HSE06 gives the (Cl_C–P_Si) defect complex in 4H-silicon carbide (space group No. 186) (4H polytype, charge -1, spin 1/2, on the hexagonal site of C and the quasi-cubic site of Si, about C1 symmetry, nucleus: Cl with 2 Si at 2.11 to 2.41 Å, part of the defect, 2.41 Å from the atom with the most spin) (remark: the isotropic part lacks core polarization; in a test radical the isotropic part was over 25% off the all-electron value) a smallest-magnitude principal value of the ³⁵Cl hyperfine tensor of 25.4 MHz, a chlorine-35 hyperfine interaction principal value of second-largest magnitude of 25.6 MHz and a ³⁵Cl principal hyperfine coupling constant of largest magnitude of 34.8 MHz.